Q: What does DFT-PBEsol give for Au3Al (space group R-3m)?
A: The resistivity ρ at 300 K is 10.8 uOhm cm.

Task: estimate the DFT-r2SCAN result for Y2Al2Se (space group R-3m).
Answer: resistivity ρ at 300 K 46.0 uOhm cm

Task: estimate the DFT-PBEsol result for SrPtGa2Si (space group #107).
Answer: resistivity ρ at 300 K 19.7 uOhm cm

Q: What does DFT-r2SCAN give for Pt2NiGe (space group Fmmm) (remark: doubtful)?
A: The resistivity ρ at 300 K is 49.0 uOhm cm.

Task: estimate the DFT-r2SCAN result for ordered Ba0.5Ca0.5 (space group #59) (remark: doubtful).
Answer: resistivity ρ at 300 K 89.6 uOhm cm

Task: estimate the DFT-PBEsol result for ScRhAu4 (space group #12).
Answer: resistivity ρ at 300 K 21.1 uOhm cm

Q: What does DFT-PBEsol give for TaNb2V2N5 (space group #156) (remark: doubtful)?
A: The resistivity ρ at 300 K is 32.3 uOhm cm.

Q: What does DFT-PBEsol give for LaYAl2 (space group Amm2)?
A: The resistivity ρ at 300 K is 96.5 uOhm cm.

Task: estimate the DFT-PBEsol result for CuAuTe2 (space group P3m1).
Answer: resistivity ρ at 300 K 44.3 uOhm cm

Task: estimate the DFT-r2SCAN result for ZnScSe2 (space group #123) (on the lattice of MgScSe2).
Answer: resistivity ρ at 300 K 27.7 uOhm cm

Q: What does DFT-r2SCAN give for V2NbSb (space group #40) (remark: doubtful)?
A: The resistivity ρ at 300 K is 126.3 uOhm cm.

Q: What does DFT-PBEsol give for Ga3NPAs (space group #156) (at 15 GPa) (remark: doubtful)?
A: The resistivity ρ at 300 K is 69.5 uOhm cm.

Task: estimate the DFT-PBEsol result for CaScPt2Ga2 (space group #164).
Answer: resistivity ρ at 300 K 25.0 uOhm cm

Q: What does DFT-PBEsol give for YCu2P2 (space group #164)?
A: The resistivity ρ at 300 K is 13.2 uOhm cm.

Task: estimate the DFT-PBEsol result for CaIn3Zn (space group #107).
Answer: resistivity ρ at 300 K 13.1 uOhm cm

Task: estimate the DFT-PBEsol result for ZrW2N3 (space group #155).
Answer: resistivity ρ at 300 K 34.7 uOhm cm